DFT results

Q: What does r²SCAN+rVV10 give for In2VAsSe6 (Pc)?
A: The formation energy from the elements is -0.57 eV atom⁻¹.

Q: What does r²SCAN+rVV10 give for BeGeW2Te6 (P-1)?
A: The formation energy from the elements is -0.14 eV atom⁻¹.

Q: What does HSE06 hybrid DFT give for MoNaO2 (C2/m)?
A: The net spin moment is 0.00 μ_B/atom.

Task: estimate the r²SCAN+U result for K2Sr6CrTi4Os3O24 (R-3m).
Answer: E(trial's own order) − E(lowest order found, collinear or not) 2.4 meV per magnetic atom, energy gain of noncollinear order at fixed geometry 2.2 meV per magnetic atom, relative spin angle θ for the closest neighbors that are not collinear 157 degrees, energy gain of noncollinear order over the lowest collinear state 2.4 meV per magnetic atom, energy gain of noncoplanar order over the lowest coplanar or collinear state 0.0 meV per magnetic atom and energy gain of the most stable spin configuration, collinear or otherwise, over ferromagnetic alignment 184 meV per magnetic atom

Q: What does r2SCAN meta-GGA give for Fe6MoTa2 (R-3m)?
A: The compression modulus is 194 GPa.

Q: What does r2SCAN meta-GGA give for Li2Ti2VN5 (P21/c)?
A: The formation energy from the elements is -1.36 eV atom⁻¹.

Q: What does r²SCAN+U+rVV10 give for CoSnF4 (P-1)?
A: The net spin moment is 0.00 μ_B/atom.

Q: What does r2SCAN meta-GGA give for double perovskite NbYBa2O6?
A: The crystal density is 6.06 g/cm³, the signed distance to the hull of all other phases (positive above) is -68 meV atom⁻¹ and the atomisation energy per atom is 6.56 eV atom⁻¹.
When it is measured, the density is 6.11 g/cm³.